DFT results

Compound  Symmetry  Theory  Remark  Maximum zone-center phonon frequency (no LO-TO splitting) [cm-1]
trigonal TiSiC₂  P3m1, trigonal  r2SCAN+rVV10  without LO-TO splitting  751